DFT results

Q: What does scalar-relativistic r2SCAN give for an isolated system of one neutral potassium atom and one neutral zinc atom (lowest electronic state found, relative to the separate atoms) (remark: not checked against measurements)?
A: The energy relative to the separated atoms at R = 1.1 Å is 57.03 eV, the energy relative to the separated atoms at R = 1.2 Å is 38.47 eV, the energy relative to the separated atoms at R = 1.3 Å is 26.27 eV, the energy relative to the separated atoms at R = 1.4 Å is 18.29 eV, the energy relative to the separated atoms at R = 1.5 Å is 13.04 eV and the energy relative to the separated atoms at R = 1.6 Å is 9.521 eV.

Q: What does scalar-relativistic MP2 give for an isolated system of one neutral helium atom and one neutral fluorine atom (lowest electronic state found, relative to the separate atoms) (remark: not checked against measurements)?
A: The energy relative to the separated atoms at R = 2 Å is 0.070 eV and the energy relative to the separated atoms at R = 2.2 Å is 0.023 eV.

Q: What does scalar-relativistic MP2 give for an isolated system of one neutral zirconium atom and one neutral silver atom (lowest electronic state found, relative to the separate atoms) (remark: not checked against measurements)?
A: The energy relative to the separated atoms at R = 0.4 Å is 5304.8 eV, the energy relative to the separated atoms at R = 0.45 Å is 3741.0 eV, the energy relative to the separated atoms at R = 0.5 Å is 2726.6 eV, the energy relative to the separated atoms at R = 0.6 Å is 1559.8 eV, the energy relative to the separated atoms at R = 0.7 Å is 931.4 eV and the energy relative to the separated atoms at R = 0.8 Å is 551.8 eV.

Q: What does scalar-relativistic PBE0 give for an isolated pair of neutral Si and P atoms (lowest electronic state found, relative to the separate atoms) (remark: not checked against measurements)?
A: The energy relative to the separated atoms at R = 0.125 Å is 10663.0 eV, the energy relative to the separated atoms at R = 0.15 Å is 7827.2 eV, the energy relative to the separated atoms at R = 0.2 Å is 4562.3 eV, the energy relative to the separated atoms at R = 0.25 Å is 2866.2 eV, the energy relative to the separated atoms at R = 0.3 Å is 1923.0 eV and the energy relative to the separated atoms at R = 0.35 Å is 1369.0 eV.